When monoclinic W₆C₅ (tungsten carbide) (C2/m) is calculated with WC, the density of states within about 0.4 eV of the Fermi energy is 0.346 states/eV per atom. We ran r2SCAN+rVV10+SOC on trigonal Si₃C₂Ge (P3m1) and found that its density of states within about 0.4 eV of the Fermi energy is 0.159 states/eV per atom. We ran rev-vdW-DF2 on ZrNbSn2S4Se4 (P3m1) and found that its density of states within about 0.4 eV of the Fermi energy is 0.314 states/eV per atom. We ran DFT-LDA on monoclinic CoNi₃Si₈ (cobalt nickel silicide) (C2/m) and found that its density of states within about 0.4 eV of the Fermi energy is 0.202 states/eV per atom.